Calculated properties

| crystal | space group | case | functional | remark | result |
|---|---|---|---|---|---|
| Mn2Fe9Co | P-6m2 | Ru substituting for Fe (site 1 of 5), 3.7% Ru | HSE | not the ground state; doubtful: the cells may be in different spin or electronic states, so their differences needn't come from the stated change | net spin magnetic moment per cell 111.3 Bohr magnetons; maximum site-projected spin moment 4.047 Bohr magnetons |
| Ag2SiS3 | Cc, no. 9 | substitutional Zn on the Ag site (ZnAg) (site 1 of 2), 1 in 12 | r²SCAN | - | net spin magnetic moment per cell 1 Bohr magnetons; maximum site-projected spin moment 0.216 Bohr magnetons |
| AgC2N2H4S | P-1, no. 2 | substitutional Cd on the Ag site (CdAg), 1 in 6 | r²SCAN-L | - | net spin magnetic moment per cell 0.999 Bohr magnetons; maximum site-projected spin moment 0.260 Bohr magnetons |
| MgSnN2 | I-42d, no. 122 | substitutional Ga on the Sn site (GaSn), 1 in 8 | HSE | doubtful | net spin magnetic moment per cell 1 Bohr magnetons |
| Ba3Y4O9 | R3, no. 146 | substitutional Ta on the Y site (TaY) (site 4 of 4), 8.33% Ta | GGA-PBEsol | - | net spin magnetic moment per cell 2 Bohr magnetons; maximum site-projected spin moment 0.077 Bohr magnetons |
| 2H-ScCuO2 | P63/mmc, no. 194 | substitutional Mn on the Sc site (MnSc), 1 in 8 | WC | - | net spin magnetic moment per cell 4 Bohr magnetons; maximum site-projected spin moment 3.675 Bohr magnetons |
| bridgmanite (MgSiO3) | Pnma | Bi substituting for Mg, 1 in 8 | TASK | - | net spin magnetic moment per cell 0.996 Bohr magnetons; maximum site-projected spin moment 0.534 Bohr magnetons |
| 3R-MoS2 | R3m, no. 160 | substitutional Rh on the Mo site (RhMo), 14.3% Rh | rVV10 | - | net spin magnetic moment per cell 0.993 Bohr magnetons; maximum site-projected spin moment 0.263 Bohr magnetons |
| Ga5N3P2 | R3m | Eu substituting for Ga (site 3 of 5), 1 in 15 | r²SCAN | - | net spin magnetic moment per cell 6.441 Bohr magnetons; maximum site-projected spin moment 6.400 Bohr magnetons |
| 1T-SnS2 | - | substitutional Li on the Sn site (LiSn), 1 in 9 | BEEF-vdW | - | net spin magnetic moment per cell 0.923 Bohr magnetons; maximum site-projected spin moment 0.071 Bohr magnetons |
| InSiTe3 | P-31m | Mn substituting for Te, 1 in 18 | r²SCAN+D3(BJ) | doubtful: the moment doesn't fit the electron count, so bands are partly filled on this k-mesh | net spin magnetic moment per cell 3.25 Bohr magnetons; maximum site-projected spin moment 4.082 Bohr magnetons |
| NaCaVO4 | Cmcm, no. 63 | substitutional Mo on the vanadium site (Mo_V), 1 in 4 | LDA | doubtful | net spin magnetic moment per cell 0.000 Bohr magnetons; maximum site-projected spin moment 0.000 Bohr magnetons |
| TlHgAsS3 | Cmce, no. 64 | substitutional Cd on the Tl site (CdTl), 25% Cd | LDA | doubtful | net spin magnetic moment per cell 0.058 Bohr magnetons; maximum site-projected spin moment 0.011 Bohr magnetons |
| AgTeO3 | P21/m, no. 11 | substitutional As on the Te site (AsTe) (6-fold site), 1 in 8 | r²SCAN+D3(BJ)-ATM | - | net spin magnetic moment per cell 0.999 Bohr magnetons; maximum site-projected spin moment 0.182 Bohr magnetons |
| Ba2CaMoO6 | C2/m, no. 12 | neutral Ba vacancy (VBa), 30-atom cell | r²SCAN50 | - | net spin magnetic moment per cell 2 Bohr magnetons |
| tetragonal LaVO4 | I41/amd | Cd substituting for V, 1 in 6 | r²SCAN | doubtful | net spin magnetic moment per cell 2.999 Bohr magnetons; maximum site-projected spin moment 0.548 Bohr magnetons |
| Ga4Al4Te3Se5 | P3m1, no. 156 | substitutional Sb on the Te site (SbTe) (site 1 of 3), 1 in 9 | r²SCAN+rVV10 | doubtful | net spin magnetic moment per cell 0.419 Bohr magnetons; maximum site-projected spin moment 0.061 Bohr magnetons |
| Mg2SiO4 | P-3m1, no. 164 | substitutional Ni on the Mg site (NiMg) (site 2 of 2), 1 in 12 | GGA-PBEsol | - | net spin magnetic moment per cell 2 Bohr magnetons; maximum site-projected spin moment 1.553 Bohr magnetons |
| VAu6Cu | Pmmm, no. 47 | substitutional Pt on the Cu site (Pt_Cu), 1 in 4 | r²SCAN | - | net spin magnetic moment per cell 0.000 Bohr magnetons; maximum site-projected spin moment 2.759 Bohr magnetons |
| Ca8AuBi5 | I-4, no. 82 | neutral Bi vacancy (VBi) (site 1 of 2), 28-atom cell | GGA-PBEsol | doubtful | net spin magnetic moment per cell 0.245 Bohr magnetons; maximum site-projected spin moment 0.017 Bohr magnetons |
| monoclinic In2Ge2O7 | - | substitutional Li on the Ge site (LiGe), 1 in 6 | r²SCAN | - | net spin magnetic moment per cell 3 Bohr magnetons; maximum site-projected spin moment 0.840 Bohr magnetons |
| Sc2BiSbTe6 | Cm, no. 8 | neutral Sc vacancy (VSc) (site 1 of 2), 30-atom cell | r²SCAN+D3(BJ) | doubtful: the moment doesn't fit the electron count, so bands are partly filled on this k-mesh | net spin magnetic moment per cell 2.778 Bohr magnetons; maximum site-projected spin moment 0.461 Bohr magnetons |
| VPt3 | Pm-3m | Lu substituting for V, 1 in 8 | GGA-PBEsol | doubtful | net spin magnetic moment per cell 8.115 Bohr magnetons |
| KCaCl3 | Cmcm, no. 63 | neutral Ca vacancy (VCa), 30-atom cell | HSE | - | net spin magnetic moment per cell 2 Bohr magnetons |